Calculated properties

We ran r2SCAN on r2SCAN+rVV10 geometries on a C atom (in C5H7O2; bonded to H and 2 C) of reacted acetylacetone (enol) (split into C5H7O2 (on Si) and H (on N)) on pristine β-Si₃N₄(101̄0) (surface coverage 0.76 nm⁻²) (remark: other products may be lower) and found that its initial-state Bader charge of C (no core hole) is 0.09 e.
We ran DFT (r2SCAN) on Ge on Si's site next to interstitial F in 4H-SiC [P63mc] (4H polytype, charge -1, on the Si site with 4 C at 1.88 to 1.89 Å, atom: C with 3 Si at 1.83 to 1.93 Å, 1 Ge at 1.98 Å and 1 F at 2.27 Å, 2.0 Å from the defect) and found that its ground-state partial charge on carbon from Bader analysis is -2.40 e and its change in C Bader charge relative to the perfect crystal is 0.37 e.
When a surface C atom (bonded to 3 H, and to F of the adsorbate; 2.5 Å above the adsorbate-free surface's top heavy atom) beside reacted ClF3 (split into ClF (with no bond to the surface), CH3F (with CH3 from the slab, with no bond to the surface) and F (on Si)) on Si(111) with a full monolayer of CH₃ in on-top sites (surface coverage 0.87 nm⁻²) is calculated with r2SCAN on r2SCAN+rVV10 geometries (remark: other products may be lower), the initial-state Bader charge of C (no core hole) is 0.47 e and the atoms-in-molecules (AIM) charge on C with the core vacancy present and its charge counted is -0.47 e.
We ran r2SCAN on r2SCAN+rVV10 geometries on a C atom (in C6H15O6Si; bonded to 2 H, O and C; one of 2 alike) of the adsorbed product of the step O-Si(OEt)3* + O3 → O-Si(OEt)2(OCHMe-OOOH)* (earlier: Si(OEt)4 binds at O-H and loses OEt as EtOH) on α-cristobalite SiO2(101) with 4.9 single silanols per nm² (coverage 0.61 per nm²) (remark: the product may have lower forms) and found that its initial-state Bader charge of C (no core hole) is 0.50 e, its atoms-in-molecules (AIM) charge on C with the core vacancy present and its charge counted is -0.58 e, its Bader electrons gained by the adsorbate upon core-hole creation (overestimates the charge transfer) is 0.08 and its range of initial-state C 1s core-level shifts among like atoms (max − min) is 0.20 eV.
We ran r2SCAN on r2SCAN+rVV10 geometries on a C atom (bonded to O and 2 C; one of 2 alike) of intact adsorbed acetylacetone (enol) on pristine α-Al₂O₃(11̄02) (surface coverage 0.82 nm⁻²) (remark: at best metastable, as a reacted form is lower) and found that its initial-state Bader charge of C (no core hole) is 0.40 e and its range of initial-state C 1s core-level shifts among like atoms (max − min) is 0.25 eV.
We ran r2SCAN on r2SCAN+rVV10 geometries on a C atom (bonded to H, C and 2 Co) of intact adsorbed dicobalt hexacarbonyl tert-butylacetylene on bare monoclinic-phase ZrO₂ (1̄11) substrate (surface coverage 0.75 nm⁻²) (remark: at best metastable, as a reacted form is lower) and found that its initial-state Bader charge of C (no core hole) is -0.24 e.
When a C atom (in C4HF6; bonded to 2 C and F) of reacted hexafluorobutadiene (turned into C4HF6 (with H from the slab, on Hf and O)) on hydroxylated monoclinic HfO₂(001) surface (7.6 bridging OH/nm²) (surface coverage 0.95 nm⁻²) is calculated with r2SCAN on r2SCAN+rVV10 geometries (remark: other products may be lower), the initial-state Bader charge of C (no core hole) is 0.78 e, the atoms-in-molecules (AIM) charge on C with the core vacancy present and its charge counted is -0.49 e and the Bader electrons gained by the adsorbate upon core-hole creation (overestimates the charge transfer) is 0.16.
When a C atom (bonded to H and 2 C; one of 5 alike) of intact adsorbed SiPh(OMe)3 on bare Cu(111) surface (surface coverage 0.67 nm⁻²) is calculated with r2SCAN on r2SCAN+rVV10 geometries, the initial-state Bader charge of C (no core hole) is -0.08 e, the atoms-in-molecules (AIM) charge on C with the core vacancy present and its charge counted is -1.28 e, the Bader electrons gained by the adsorbate upon core-hole creation (overestimates the charge transfer) is 0.83 and the range of initial-state C 1s core-level shifts among like atoms (max − min) is 0.23 eV.
When a C atom (in C6H6, which has no bond to the surface; bonded to H and 2 C; one of 6 alike) of reacted (benzene)(1,3-cyclohexadiene)ruthenium (split into C6H8Ru (on O and Ru) and C6H6 (with no bond to the surface)) on Ru(0001)-p(2×2)-O (θ = 1/4, hcp sites) (surface coverage 0.99 nm⁻²) is calculated with r2SCAN on r2SCAN+rVV10 geometries (remark: other products may be lower; a charge-transfer final state, so the main line may lie higher), the atoms-in-molecules (AIM) charge on C with the core vacancy present and its charge counted is -1.27 e and the Bader electrons gained by the adsorbate upon core-hole creation (overestimates the charge transfer) is 0.67.